Calculations on palladium at the niobium position in NbSi$_2$ (#180) with DFT-r2SCAN yield a net Bader charge of palladium of -0.52 e, a Pd site moment, m(Pd) of 0 μ_B, an Ω$_{rel}$ of -1.7 Å³, a minimum Pd-Si distance of 2.62 Å and a minimum Pd-Nb distance of 3.24 Å.
Calculations on interstitially incorporated Pd in amorphous Ta$_{40}$W$_{35}$Si$_{25}$ (atom relaxed after insertion at the largest voids, unweighted mean over sites) with DFT-r2SCAN (remark: a learned potential made the glass) yield a Bader partial charge of palladium at the transition state of the lowest-activation-energy hop of -1.22 e, a Bader volume of Pd at the saddle point of the lowest-barrier hop of 18.1 Å³, a μ(Pd) at the saddle point, lowest-barrier hop of 0 μ_B and a nearest-neighbor distance of Pd at the saddle point of the lowest-barrier hop of 2.31 Å.
With r2SCAN on r2SCAN+rVV10 geometries, we obtain for a surface Pd atom (bonded to 9 Pd, and to C and Al of the adsorbate; 0.2 Å above the adsorbate-free surface's top heavy atom) beside the adsorbed product of the step AlMe3 → AlMe2* + Me* on pristine palladium (111) substrate (coverage 0.95 × 10¹⁴ cm⁻²) (remark: the product may have lower forms) a ground-state Bader charge of Pd of -0.12 e and a Bader charge on Pd in the core-hole state, including the charge of the hole of 0.09 e.
Calculations on Pd migration by the vacancy mechanism in MoC (P-6m2) (on C's site, paired with a vacancy of C) with DFT-r2SCAN yield a Q$_{Bader}$(Pd), lowest-energy state of -0.52 e, a magnetic moment of Pd in the lowest-energy state of 0 μ_B, a relaxation volume in the lowest-energy state of 11.5 Å³, a shortest Pd-Mo distance in the lowest-energy state of 2.38 Å and a shortest Pd-C distance in the lowest-energy state of 2.40 Å.
With DFT-r2SCAN, we obtain for palladium at the tantalum position in TiTaN$_2$ (#141) (ordered alloy) a net Bader charge of palladium of 0.16 e, a Pd site moment, m(Pd) of 0 μ_B, an Ω$_{rel}$ of 4.9 Å³ and a minimum Pd-N distance of 2.00 Å.
Calculations on interstitially incorporated Pd in amorphous HfO$_2$ (total charge 0, sample mean over the set of cells) with DFT-r2SCAN (remark: a learned potential made the glass) yield an atoms-in-molecules charge of Pd in the pre-migration state of 0.04 e, a net magnetic moment (spin) before the hop of 0.0 μ_B, a distance from Pd to its nearest atom at the start of migration of 2.08 Å and a network deformation energy of the glass in the initial configuration of the diffusion hop of 0.66 eV.
With DFT-r2SCAN, we obtain for an extra Pd atom in amorphous W36Si14N50 (relaxed from the largest voids, mean over sites) (remark: a learned potential made the glass) a Bader charge of Pd at its equilibrium site of -0.04 e, an atomic volume of Pd at its relaxed site from Bader analysis of 19.7 Å³, an atomic magnetic moment of Pd at a local energy minimum of 0 μ_B and a nearest-neighbor distance of Pd in the relaxed structure of 2.16 Å.
Calculations on a palladium interstitial defect in Mo$_3$Si (#223) with DFT-r2SCAN yield a net Bader charge of palladium of -1.62 e, a Pd site moment, m(Pd) of 0 μ_B, an Ω$_{rel}$ of 23.1 Å³, a minimum Pd-Si distance of 2.11 Å and a minimum Pd-Mo distance of 2.48 Å.